Co3F8·2H2O (space group P-1) by r²SCAN+U → effective density of states for holes at T = 300 K 1.3e+21 cm^-3, spacing between the uppermost valence band and the next one of like spin 0.00 eV, magnitude of the VBM offset between spin channels 0.42 eV
Cl10 Cs3 S1 U2 (space group I4/mmm) by r²SCAN+U → effective density of states for holes at T = 300 K 7e+20 cm^-3, spacing between the uppermost valence band and the next one of like spin 1.11 eV, magnitude of the VBM offset between spin channels 1.24 eV
Cl6 Mn1 Rb1 V1 (space group C2) by r²SCAN+U+rVV10 → effective density of states for holes at T = 300 K 7.7e+20 cm^-3, spacing between the uppermost valence band and the next one of like spin 0.00 eV, magnitude of the VBM offset between spin channels 1.22 eV
Mg1 O12 V5 (space group P1) by r²SCAN+U → effective density of states for holes at T = 300 K 3.5e+20 cm^-3, spacing between the uppermost valence band and the next one of like spin 0.25 eV, magnitude of the VBM offset between spin channels 2.53 eV
CmIBr2 (space group C2/m) by r²SCAN+rVV10 → effective density of states for holes at T = 300 K 4.9e+19 cm^-3, spacing between the uppermost valence band and the next one of like spin 0.13 eV
C5H10Cl3MoO2 (space group P-1) by r²SCAN+rVV10 → effective density of states for holes at T = 300 K 7.3e+20 cm^-3, spacing between the uppermost valence band and the next one of like spin 0.01 eV, magnitude of the VBM offset between spin channels 1.43 eV
Ag3 F6 Mg1 (space group P2_1/c) by r2SCAN → effective density of states for holes at T = 300 K 1.1e+21 cm^-3, spacing between the uppermost valence band and the next one of like spin 0.00 eV, magnitude of the VBM offset between spin channels 0.04 eV
Na2NbBr6 (space group R-3) by r²SCAN+rVV10 → effective density of states for holes at T = 300 K 3.7e+20 cm^-3, spacing between the uppermost valence band and the next one of like spin 1.83 eV, magnitude of the VBM offset between spin channels 1.79 eV
C11H8N3NiS4 (space group P-1) by r²SCAN+rVV10 → effective density of states for holes at T = 300 K 3.9e+20 cm^-3, spacing between the uppermost valence band and the next one of like spin 0.03 eV, magnitude of the VBM offset between spin channels 0.73 eV
Br1 Cs2 F6 W1 (space group C2/m) by r²SCAN+U → effective density of states for holes at T = 300 K 6.6e+20 cm^-3, spacing between the uppermost valence band and the next one of like spin 0.05 eV, magnitude of the VBM offset between spin channels 0.14 eV
NaV2O4 (space group C2/c) by r²SCAN+U → effective density of states for holes at T = 300 K 5.6e+19 cm^-3, spacing between the uppermost valence band and the next one of like spin 0.38 eV, magnitude of the VBM offset between spin channels 2.38 eV
Cl6 Sn1 Ti1 Tl1 (space group C2/c) by r²SCAN+U+rVV10 → effective density of states for holes at T = 300 K 4.3e+19 cm^-3, spacing between the uppermost valence band and the next one of like spin 0.01 eV, magnitude of the VBM offset between spin channels 0.76 eV
O8 Rb1 S2 V1 (space group P-3) by r²SCAN+U → effective density of states for holes at T = 300 K 6.3e+20 cm^-3, spacing between the uppermost valence band and the next one of like spin 0.09 eV, magnitude of the VBM offset between spin channels 1.56 eV
Br5 Mn1 Rb1 Sr1 (space group C2/c) by r²SCAN+U+rVV10 → effective density of states for holes at T = 300 K 5.2e+19 cm^-3, spacing between the uppermost valence band and the next one of like spin 0.01 eV, magnitude of the VBM offset between spin channels 0.36 eV
ferrous orthotitanate (Fe2TiO4) (space group C2/c) by r²SCAN+U → effective density of states for holes at T = 300 K 5.4e+20 cm^-3, spacing between the uppermost valence band and the next one of like spin 0.00 eV, magnitude of the VBM offset between spin channels 0.12 eV
Mn5 O24 P6 W1 (space group P1) by r²SCAN+U → effective density of states for holes at T = 300 K 8.2e+20 cm^-3, spacing between the uppermost valence band and the next one of like spin 0.19 eV, magnitude of the VBM offset between spin channels 0.64 eV